Computed values

rhombohedral AuSb in R$\bar{3}$m, rhombohedral, (11$\bar{2}$0) facet, 8.2 Å thin film by GGA-PBEsol -> work function 4.56 eV
orthorhombic Au$_{5}$Ag in Cmmm, orthorhombic, (010) facet, 12.4 Å thin film by GGA-PBEsol (remark: doubtful) -> work function 5.08 eV
hexagonal Ga$_{3}$Bi in P6$_{3}$/mmc, hexagonal, (0001) facet, 9.2 Å thin film by r²SCAN -> work function 4.23 eV
tetragonal VIr$_{2}$Zn in P4/mmm, tetragonal, (110) facet, 3.9 Å thin film by HSEsol -> work function 5.04 eV
monoclinic Zr$_{3}$W$_{3}$N$_{4}$ in C2, monoclinic, (100) facet, 15.7 Å thin film by r²SCAN -> work function 3.30 eV
monoclinic MoReS$_{4}$ in Pc, monoclinic, two-dimensional (2D) nanosheet, 2 layers thick by r2SCAN+D3(BJ) -> work function 4.50 eV
tetragonal V$_{3}$Te$_{2}$ in I4/mmm, tetragonal, two-dimensional (2D) nanosheet, 1L by r2SCAN+rVV10 -> work function 4.00 eV
PtCuAl in P-3m1, (11-20) surface, 6.4 Å film by r2SCAN+SOC -> work function 4.95 eV